Calculated properties

formula	symmetry	case	theory	remark	net spin within the atom's Voronoi cell [electrons]
α-quartz silica	P3221, no. 154	Cu at an interstitial site adjacent to N substituting for O (Cu_i–N_O), charge +1, spin 1/2, about C1 symmetry, nucleus: Cu with 1 N at 1.82 Å and 3 O at 1.93 to 2.31 Å, part of the defect and with the most spin	r2SCAN on HSE06 geometries	-	0.565
baddeleyite-type hafnium oxide	-	N at an interstitial site adjacent to H at an interstitial site (N_i–H_i), charge +1, spin 1/2, about C1 symmetry, nucleus: Hf with 7 O at 2.05 to 2.33 Å and 1 N at 2.18 Å, 2.18 Å from the atom with the most spin	DD-PBE0 on HSE06 geometries	this charge is never the stable one	-0.006
monoclinic ZrO2	P21/c	Cl on O's site next to a vacancy of O, charge -2, spin 1/2, on the O site with 4 Zr at a mean 2.21 Å and the O site with 3 Zr at a mean 2.09 Å, about C1 symmetry, nucleus: Zr with 6 O at 2.10 to 2.30 Å, with the most spin	PBEsol on HSE06 geometries	-	0.173
diamond cubic Si	Fd-3m	interstitial Mn, charge +2, spin 5/2, about Td symmetry, nucleus: Si with 4 Si at 2.35 to 2.36 Å, 4.54 Å from the atom with the most spin, mean of 12 alike	r2SCAN on HSE06 geometries	-	0.007